Computed values

We ran r²SCAN+rVV10 on NiCp2 adsorbed on bare C54-TiSi2(001) (molecular adsorption, coverage 0.64 nm⁻²) (remark: partly dissociated, with a bond stretched by over 18%; the thin slab distorts; the surface is metastable, as it has a lower form; a bond of the surface opens) and found that its shortest bond from adsorbate Ni to surface Ti is 2.56 Å, its shortest bond from adsorbate C to surface Ti is 2.39 Å, its shortest bond from adsorbate Ni to surface Si is 2.21 Å, its shortest bond from adsorbate H to surface Ti is 2.09 Å, its largest change in Ni-C bond length on adsorption is 2.063 Å and its largest change in C-C bond length on adsorption is 0.034 Å.